## InTl₂LiF₆ (space group No. 225), +1% uniaxial strain along [001]
GGA-PBE results
density: 6.780 g/cm³
mean distance to the nearest neighbour: 2.302 Å
shortest distance from In to its first shell of neighbours: 2.119 Å
longest distance from In to its first shell of neighbours: 2.119 Å
mean transverse strain: -0.440 %

## GaYN₂ (space group No. 123)
GGA-PBEsol results
density: 6.232 g/cm³
mean distance to the nearest neighbour: 2.305 Å
lattice constant a: 3.285 Å
lattice constant c: 4.610 Å
mean distance from the Ga site to its 6 nearest neighbours: 2.317 Å

## GeZr₂NbO₈ (space group No. 115)
GGA-PBEsol results
density: 6.103 g/cm³
mean distance to the nearest neighbour: 2.000 Å
lattice constant a: 3.523 Å
lattice constant c: 10.43 Å
mean distance from the Ge site to its 4 nearest neighbours: 1.983 Å

## calcite-type MnCO₃
GGA-PBEsol results
remark: not the ground state
density: 3.782 g/cm³
mean distance to the nearest neighbour: 1.469 Å
lattice constant a: 4.757 Å
lattice constant c: 15.45 Å
mean distance from the Mn site to its 6 nearest neighbours: 2.173 Å
expt.: density = 3.72 g/cm³ (rhodochrosite), a = 4.768, c = 15.635 Å (rhodochrosite, single crystal, X-ray diffraction)